First-principles data

Cd2HgO3 (Imm2), p-type conduction by r²SCAN with spin–orbit coupling (remark: The undoped crystal's own electrons and holes change the coefficient by 10 μV/K or more up to 10²⁰ per cm³ at 300 K, up to 10²⁰ at 600 K and up to 10²¹ at 900 K, and the second set's often at heavier doping and lower temperature too. Those values, of which some even have their sign reversed, hang on the gap, and on giving electrons and holes the same relaxation time. r2SCAN usually makes a gap too narrow. HSE06 gives these bands a gap of 0.29 eV) → thermopower at 900 K for a doping level of 1e+18 cm⁻³ -53 uV/K, thermopower at 900 K for a doping level of 1e+19 cm⁻³ -47 uV/K, thermopower at 900 K for a doping level of 1e+20 cm⁻³ 16 uV/K, thermopower at 900 K for a doping level of 1e+21 cm⁻³ 190 uV/K
Rh3Sc (Pm-3m) by DFT (r2SCAN) → Sc phonon band center 205 cm⁻¹, Rh phonon band center 149 cm⁻¹
AlAgGeS4 (I-4), at a temperature of 300 K by DFT (r2SCAN) → lattice contribution to the thermal conductivity parallel to a 2.4 W/(m·K), lattice thermal conductivity along the b axis 2.4 W/(m·K), c-axis lattice thermal conductivity 2.5 W/(m·K)
stenonite (Sr2AlCO3F5) by DFT (r2SCAN) → highest polar LO phonon frequency 1543 cm⁻¹
NiMnSe2 (P-3m1) by DFT (r2SCAN) (remark: without LO-TO splitting) → ω_max(Γ) 211 cm⁻¹
LaAlWO6 (P312), holes by HSE06 with spin–orbit coupling → thermopower at 900 K for a doping level of 1e+18 cm⁻³ 868 uV/K, thermopower at 900 K for a doping level of 1e+19 cm⁻³ 669 uV/K, thermopower at 900 K for a doping level of 1e+20 cm⁻³ 471 uV/K, thermopower at 900 K for a doping level of 1e+21 cm⁻³ 277 uV/K
IrS2 (Pnma) by HSE06 with spin–orbit coupling → undoped b-axis Seebeck coefficient at 600 K 319 uV/K, undoped b-axis Seebeck coefficient at 900 K 315 uV/K
TaMnLaSrO6 (Pc) by r²SCAN+U → Ta–O nearest-neighbor distance 1.97 Å, Mn–O nearest-neighbor distance 2.17 Å, La–O nearest-neighbor distance 2.39 Å, Sr–O nearest-neighbor distance 2.49 Å
Ir7Ni (Fm-3m) by DFT (r2SCAN) → mean force-constant self-term for Ni 126 N/m, mean force-constant self-term for Ir 241 N/m
Li8PtO6 (R-3) by DFT (r2SCAN) → SOC-corrected cohesive energy 4.12 eV/atom
Cs2Ge2S5 (C2/c), at a temperature of 300 K by r²SCAN+rVV10 → median free path ℓ of the phonons that carry heat 16 nm, median phonon group velocity (heat-carrying modes) 1.3 km s⁻¹, median phonon scattering time for heat-carrying modes 10 ps
Ag3NSeO3 (R3c) by DFT (r2SCAN) → largest electro-optic tensor element rij 4.37 pm/V, (n³r)_max 51.8 pm/V, maximum n³r/ε with ε along the applied field 4.86 pm/V